Computed values

surface-fluorinated monoclinic HfO2(-111) (F coverage: 18.3 atoms/nm²), reaction Hf(acac)* + F* + Sn(acac)2(g) → Hf(acac)2* + SnF(acac)(g) at a top Hf atom (originally bonded to 6 F; already out on the surface, 6.3 Å from its lattice site), restructured surface, 1.31 nm² supercell by ωB97M-V//r2SCAN+rVV10 (remark: not checked against measurements; the surface has many rebuilt forms, and lower ones may exist; the surface is metastable, as it has a lower form) => reaction energy for uptake of the ligand -1.04 eV
clean Y2O3(111), bixbyite (D5_3) structure, reaction YCl3* + DME(g) → YCl3(DME)* (DME = 1,2-dimethoxyethane) at a top Y atom (originally bonded to 5 O), simulation cell with a 1.94 nm² cross-section parallel to the surface by ωB97M-V//r2SCAN+rVV10 (remark: not checked against measurements; a state may be metastable) => reaction energy for uptake of the ligand -0.95 eV
α-AlF3 (11-20), reaction Al(HCOO)* + F* + HCOOH(g) → Al(HCOO)2* + HF(g) at a top Al atom (originally bonded to 5 F), simulation cell with a 1.39 nm² cross-section parallel to the surface by HSE06-D3(BJ)//r2SCAN+rVV10 (remark: not checked against measurements) => reaction energy for uptake of the ligand -1.04 eV
clean rutile TiO2(110) surface, reaction Ti(dmae)* + Hdmae(g) → Ti(dmae)2* + H* (on O) (dmae = 2-dimethylaminoethoxide) at a top Ti atom (originally bonded to 5 O), simulation cell with a 1.15 nm² cross-section parallel to the surface by rev-vdW-DF2//r2SCAN+rVV10 (remark: not checked against measurements; a state may be metastable; crowded by its periodic images; sensitive to the slab's thickness) => reaction energy for uptake of the ligand -0.35 eV
5-fold site on the GaF3(01-12) surface, reaction Ga* + F* + HBr(g) → GaBr* + HF(g) at a top Ga atom (originally bonded to 5 F), simulation cell with a 2.01 nm² cross-section parallel to the surface by ωB97M-V//r2SCAN+rVV10 (remark: not checked against measurements; a state may be metastable) => reaction energy for uptake of the ligand -0.26 eV
fluorinated α-Al2O3(0001) with 10.2×10¹⁴ F/cm², reaction Al(SCH3)2* + F* + CH3SH(g) → Al(SCH3)3* + HF(g) at a top Al atom (originally bonded to 3 F and 3 O), restructured surface, 1.37 nm² supercell by RPBE//r2SCAN+rVV10 (remark: not checked against measurements; a state may be metastable; the surface has many rebuilt forms, and lower ones may exist) => reaction energy for uptake of the ligand 0.83 eV
SnF4(001), reaction Sn(CH3COO)* + F* + CH3COOH(g) → Sn(CH3COO)2* + HF(g) at a top Sn atom (originally bonded to 6 F), 1.65 nm² cell by HSE06-D3(BJ)//r2SCAN+rVV10 (remark: not checked against measurements) => reaction energy for uptake of the ligand 0.15 eV
amorphous HfOF2, reaction Hf* + CO(g) → Hf(CO)* at a top Hf atom (originally bonded to 6 F), 1.39 nm² cell by RPBE//r2SCAN+rVV10 (remark: not checked against measurements; a state may be metastable; one site of one small amorphous model) => reaction energy for uptake of the ligand 0.68 eV